DFT results

monoclinic VWSi4 (No. 12); DFT (PBE); DOS within ~0.2 eV of EF: 0.336 states/eV per atom
orthorhombic Mn2GaSi (No. 31), (100) surface plane, 7.7 Å thick layer; DFT (PBE) (remark: doubtful); DOS within ~0.2 eV of EF: 0.587 states/eV per atom; near-EF spin polarization: -46.83 %
rhombohedral TiNbCN (No. 160), (11-20) surface plane, 7.7 Å thick layer; vdW-DF-C09 (remark: doubtful); DOS within ~0.2 eV of EF: 0.448 states/eV per atom
FeB-type hafnium monosilicide (No. 62), (001) surface plane, 7.8 Å thick layer; DFT (PBEsol); DOS within ~0.2 eV of EF: 0.758 states/eV per atom
rhombohedral Li4MgHg2Ge (No. 160), (11-20) surface plane, 11.4 Å thick layer; vdW-DF; DOS within ~0.2 eV of EF: 0.262 states/eV per atom
ordered NiGe0.5Si0.5, (100) film, thickness t ≈ 9 Å; DFT (r2SCAN); DOS within ~0.2 eV of EF: 0.334 states/eV per atom
Mn3Sn (P63/mmc), (0001) surface, 8.5 Å film; DFT (r2SCAN); DOS within ~0.2 eV of EF: 0.909 states/eV per atom; near-EF spin polarization: -39.08 %; largest atomic spin magnetic moment: 3.518 μ_B
cubic VPt3 (No. 221); DFT (r2SCAN); DOS within ~0.2 eV of EF: 0.929 states/eV per atom; near-EF spin polarization: 61.99 %; largest atomic spin magnetic moment: 1.665 μ_B [experiment: VPt3 (phase not stated): ordered moment = 1 μB (for V, 1.7 K, atomically ordered)]
orthorhombic CoNi2Si6 (No. 71), (100) surface plane, 7.6 Å thick layer; DFT (LDA) (remark: doubtful); DOS within ~0.2 eV of EF: 0.242 states/eV per atom
monoclinic Cu3Al2 (No. 12); DFT (PBEsol); DOS within ~0.2 eV of EF: 0.223 states/eV per atom
hexagonal close-packed platinum, (11-20) surface plane, 8.3 Å thick layer; revPBE; DOS within ~0.2 eV of EF: 2.140 states/eV per atom
rock-salt TiN (Fm-3m), (110) surface, 9.0 Å film; DFT (PBE); DOS within ~0.2 eV of EF: 0.406 states/eV per atom
rhombohedral TiNbC2 (No. 166), (10-10) surface plane, 3.6 Å thick layer; DFT (PBEsol); DOS within ~0.2 eV of EF: 0.386 states/eV per atom
Cu3Zn2 (Immm), (001) surface, 20.0 Å film; DFT (PBEsol); DOS within ~0.2 eV of EF: 0.286 states/eV per atom
tetragonal CoCdAs (No. 129), (100) surface plane, 10.0 Å thick layer; DFT (PBEsol); DOS within ~0.2 eV of EF: 0.785 states/eV per atom; largest atomic spin magnetic moment: 0.004 μ_B
tetragonal Zr2CN (No. 129), (100) surface plane, 4.9 Å thick layer; DFT (PBEsol); DOS within ~0.2 eV of EF: 0.567 states/eV per atom
Fe2B (I4/mcm), (101) surface, 4.7 Å film; DFT (LDA); DOS within ~0.2 eV of EF: 0.981 states/eV per atom; near-EF spin polarization: -34.40 %; largest atomic spin magnetic moment: 2.233 μ_B
Ru2PtNi (Pmmm); optB86b-vdW; DOS within ~0.2 eV of EF: 1.461 states/eV per atom; average band velocity magnitude at EF: 2.900 10⁵ m/s
trigonal vanadium diselenide (VSe2) (No. 164), sheet, layer count 3; PBE+D3(BJ) (remark: doubtful); DOS within ~0.2 eV of EF: 0.639 states/eV per atom; largest atomic spin magnetic moment: 0.462 μ_B
trigonal NiCuSb2 (No. 164), (11-20) surface plane, 8.1 Å thick layer; DFT (r2SCAN); DOS within ~0.2 eV of EF: 0.397 states/eV per atom
tetragonal ordered W0.5Mo0.5Si2 (No. 123), (110) surface plane, 9.0 Å thick layer; DFT (PBE); DOS within ~0.2 eV of EF: 0.436 states/eV per atom
rhombohedral HfZrCN (No. 160), (11-20) surface plane, 4.9 Å thick layer; DFT (r2SCAN); DOS within ~0.2 eV of EF: 0.325 states/eV per atom
orthorhombic CoWP (No. 62), (010) surface plane, 5.6 Å thick layer; DFT (PBE); DOS within ~0.2 eV of EF: 0.921 states/eV per atom
hexagonal titanium (Ti) (No. 191), (0001) surface plane, 14.9 Å thick layer; DFT (LDA); DOS within ~0.2 eV of EF: 1.026 states/eV per atom
rhombohedral PtTe (No. 166), (11-20) surface plane, 7.9 Å thick layer; DFT (PBE); DOS within ~0.2 eV of EF: 0.504 states/eV per atom
hexagonal zirconium nitride (ZrN) (No. 194), (10-10) surface plane, 5.5 Å thick layer; DFT (r2SCAN); DOS within ~0.2 eV of EF: 0.307 states/eV per atom
B27 iron monoboride, (001) surface plane, 8.0 Å thick layer; DFT (PBE); DOS within ~0.2 eV of EF: 0.642 states/eV per atom; near-EF spin polarization: -32.39 %; largest atomic spin magnetic moment: 2.043 μ_B
orthorhombic Ti2AlAs (No. 44); RPBE; DOS within ~0.2 eV of EF: 0.884 states/eV per atom; average band velocity magnitude at EF: 2.363 10⁵ m/s
AuGa, (001) film, about 13 Å thick, with Al for the outermost Ga; DFT (LDA); DOS within ~0.2 eV of EF: 0.341 states/eV per atom
tetragonal TaNi2 (No. 139), (001) surface plane, 7.8 Å thick layer; DFT (PBEsol); DOS within ~0.2 eV of EF: 0.877 states/eV per atom
trigonal MnFeNi (No. 156), (11-20) surface plane, 3.6 Å thick layer; DFT (r2SCAN); DOS within ~0.2 eV of EF: 0.613 states/eV per atom; near-EF spin polarization: -45.14 %; largest atomic spin magnetic moment: 3.795 μ_B
CoNi2 (P-3m1); DFT (r2SCAN); DOS within ~0.2 eV of EF: 1.008 states/eV per atom; average band velocity magnitude at EF: 3.582 10⁵ m/s; near-EF spin polarization: -73.05 %; largest atomic spin magnetic moment: 1.898 μ_B